Simulation summary

Calculations on the reaction O-GaMe2* + O3 → O-GaMe(OOOMe)* (oxidant's insertion; following O-H* + GaMe3 → O-GaMe2* + CH4; the grafted Ga is bonded to one O and one OH of the surface) on alpha-cristobalite SiO₂ (101) surface, single silanol coverage 4.9 /nm² (surface supercell of 1.63 nm²) with ωB97M-V//r2SCAN+rVV10 (remark: not checked against measurements; a higher saddle may lie on the way; a lower path may exist; one determinant describes ozone poorly; the saddle covers only a later part of the step; the saddle may be that of another motion) yield an activation barrier from the start of the path of 0.03 eV and a ΔE‡ measured from the infinitely separated reactants of -0.42 eV.